First-principles data

Ag4 Ge2 La3 Sn2 (110) surface (C2/m, #12), 6.5-Å-thick slab by r2SCAN+SOC (remark: doubtful: it includes the strain energy of another functional's geometry) => γ_surf 1.05 J/m²
Bi1 Zr8 (001) surface (I4/mmm, #139), 6.3-Å-thick slab by SevenNet-l3i5 (machine-learned potential) => γ_surf 0.90 J/m²
Pt1 Sr2 Zn1 (100) surface (P21/m, #11), 5.8-Å-thick slab by r2SCAN+SOC => γ_surf 0.56 J/m²
YHg3 (P63/mmc), (10-10) surface, 11.3 Å film by DFT-r2SCAN => γ_surf 0.83 J/m²